{"compound": "CuAgZn6", "space_group": "P-6m2", "method": "r2SCAN meta-GGA", "Cu 3d partial density of states at the Fermi level per eV per Cu atom": 0.063, "Ag 4d partial density of states at the Fermi level per eV per Ag atom": 0.031, "Zn 3d partial density of states at the Fermi level per eV per Zn atom": 0.005}
{"compound": "Al2Cu3Mg", "space_group": "P4/mmm", "method": "r2SCAN meta-GGA", "Cu 3d partial density of states at the Fermi level per eV per Cu atom": 0.057, "Al 3p partial density of states at the Fermi level per eV per Al atom": 0.21}
{"compound": "ordered YTe0.75S0.25", "space_group": "R-3m", "method": "r²SCAN+rVV10", "Y 4d partial density of states at the Fermi level per eV per Y atom": 0.65, "Te 5s partial density of states at the Fermi level per eV per Te atom": 0.006, "Te 5p partial density of states at the Fermi level per eV per Te atom": 0.065, "S 3p partial density of states at the Fermi level per eV per S atom": 0.029}
{"compound": "Sn3La4Sr2O2", "space_group": "I4/mmm", "method": "r2SCAN meta-GGA", "Sr 4d partial density of states at the Fermi level per eV per Sr atom": 0.072, "La 5d partial density of states at the Fermi level per eV per La atom": 0.19, "La 4f partial density of states at the Fermi level per eV per La atom": 0.045, "Sn 5s partial density of states at the Fermi level per eV per Sn atom": 0.005, "Sn 5p partial density of states at the Fermi level per eV per Sn atom": 0.33, "O 2p partial density of states at the Fermi level per eV per O atom": 0.007}
{"compound": "AgBaS2", "space_group": "P4/mmm", "method": "r²SCAN+rVV10", "Ag 4d partial density of states at the Fermi level per eV per Ag atom": 0.12, "Ba 5d partial density of states at the Fermi level per eV per Ba atom": 0.021, "S 3p partial density of states at the Fermi level per eV per S atom": 0.41}
{"compound": "ordered MgGa0.8Al0.2", "space_group": "P4/mmm", "method": "r2SCAN meta-GGA", "Ga 4s partial density of states at the Fermi level per eV per Ga atom": 0.082, "Ga 4p partial density of states at the Fermi level per eV per Ga atom": 0.43, "Al 3p partial density of states at the Fermi level per eV per Al atom": 0.41}
{"compound": "ZnCoSc2", "space_group": "P4/mmm", "method": "r2SCAN meta-GGA", "Sc 3d partial density of states at the Fermi level per eV per Sc atom": 0.57, "Co 3d partial density of states at the Fermi level per eV per Co atom": 0.18, "Zn 3d partial density of states at the Fermi level per eV per Zn atom": 0.014}
{"compound": "In2MnTi6", "space_group": "P-62m", "method": "r2SCAN meta-GGA", "Ti 3d partial density of states at the Fermi level per eV per Ti atom": 0.42, "Mn 3d partial density of states at the Fermi level per eV per Mn atom": 0.11, "In 5s partial density of states at the Fermi level per eV per In atom": 0.008, "In 5p partial density of states at the Fermi level per eV per In atom": 0.088}
{"compound": "YLaAs2", "space_group": "R-3m", "method": "r²SCAN+rVV10", "La 5d partial density of states at the Fermi level per eV per La atom": 0.059, "La 4f partial density of states at the Fermi level per eV per La atom": 0.017, "Y 4d partial density of states at the Fermi level per eV per Y atom": 0.049, "As 4s partial density of states at the Fermi level per eV per As atom": 0.00, "As 4p partial density of states at the Fermi level per eV per As atom": 0.057}
{"compound": "Zn2Ti4O", "space_group": "Fd-3m", "method": "r2SCAN meta-GGA", "Ti 3d partial density of states at the Fermi level per eV per Ti atom": 0.78, "Zn 3d partial density of states at the Fermi level per eV per Zn atom": 0.018, "O 2p partial density of states at the Fermi level per eV per O atom": 0.040}
{"compound": "SnLa4As2S", "space_group": "P2/m", "method": "r²SCAN+rVV10", "S 3p partial density of states at the Fermi level per eV per S atom": 0.012}
{"compound": "Sc5Ni2Pd", "space_group": "I4/mcm", "method": "r2SCAN meta-GGA", "Sc 3d partial density of states at the Fermi level per eV per Sc atom": 1.00, "Ni 3d partial density of states at the Fermi level per eV per Ni atom": 0.23, "Pd 4d partial density of states at the Fermi level per eV per Pd atom": 0.14}
{"compound": "TiYP", "space_group": "P4/nmm", "method": "r2SCAN meta-GGA", "Y 4d partial density of states at the Fermi level per eV per Y atom": 0.58, "Ti 3d partial density of states at the Fermi level per eV per Ti atom": 0.83, "P 3p partial density of states at the Fermi level per eV per P atom": 0.039}
{"compound": "Ag2La2Ca", "space_group": "P4/mbm", "method": "r2SCAN meta-GGA", "Ca 3d partial density of states at the Fermi level per eV per Ca atom": 0.81, "La 5d partial density of states at the Fermi level per eV per La atom": 2.06, "La 4f partial density of states at the Fermi level per eV per La atom": 0.19, "Ag 4d partial density of states at the Fermi level per eV per Ag atom": 0.053}
{"compound": "TlCa3", "space_group": "Fm-3m", "method": "r2SCAN meta-GGA", "Ca 3d partial density of states at the Fermi level per eV per Ca atom": 0.70, "Tl 6s partial density of states at the Fermi level per eV per Tl atom": 0.008, "Tl 6p partial density of states at the Fermi level per eV per Tl atom": 0.29}
{"compound": "Hf3PTe3", "space_group": "I4_132", "method": "r2SCAN meta-GGA", "Hf 5d partial density of states at the Fermi level per eV per Hf atom": 0.32, "P 3p partial density of states at the Fermi level per eV per P atom": 0.013, "Te 5s partial density of states at the Fermi level per eV per Te atom": 0.005, "Te 5p partial density of states at the Fermi level per eV per Te atom": 0.095}